- DyTi2Ga4 (space group I4/mmm), neutral Ti vacancy, 28-atom cell: GGA-PBEsol D(E) averaged from about 0.4 eV below to about 0.4 eV above EF 1.458 states/eV per atom, spin polarization near EF -42.75 %, maximum local spin moment 4.739 Bohr magnetons